Simulation summary

compound	symmetry	case	theory	result
TiH3	Fm-3m, no. 225	-	PBE	calculated E_g 0.00 eV
IrSiSb	Pmn21	-	r²SCAN	net magnetization 0.00 μB per atom
BiLuO3	Pnma, no. 62	gap: HSE06, wavelength: 589, thickness: 500	r2SCAN with independent particles and HSE06's gap, at 589 nm	refractive index n at 589 nm (below the direct band gap) 2.36; birefringence Δn at 589 nm for a photon energy below the direct gap 0.069
MoP	P-6m2	-	r²SCAN	enthalpy of formation -0.71 eV/atom
NiMgY	Cmcm, no. 63	-	r²SCAN	calculated E_g 0.00 eV
monoclinic Nb6C5	C2/m, no. 12	-	r²SCAN	Nb d-band centre (occupied states only) -4.08 eV
Au5Ag3S4	P1, no. 1	-	r2SCAN+rVV10	average volume per atom 19.7 Å3/atom
TaOsNa2O6	C2/m, no. 12	-	r²SCAN	enthalpy of formation -2.16 eV/atom
ThLaI6	I4/m, no. 87	-	r2SCAN+rVV10	enthalpy of formation -1.48 eV/atom
CsCr2F6	P-1	-	r2SCAN+U	average volume per atom 16.0 Å3/atom
MnCsSeS	Immm, no. 71	-	r²SCAN	net magnetization 0.00 μB per atom
CsZn2AlTe4	P2	-	PBE	net magnetization 0.00 μB per atom
Ca2BN5	I-4m2, no. 119	-	HSE06	calculated E_g 3.72 eV
Au2Sr	Fd-3m, no. 227	-	r²SCAN	B_0 71 GPa
HgIBr	Pnma, no. 62	-	r2SCAN+D4	average volume per atom 36.5 Å3/atom
RuGdBa2O6	Fm-3m, no. 225	-	r²SCAN	D_calc 7.03 g/cm³; energy relative to competing phases -63 meV per atom; cohesive energy 5.85 eV/atom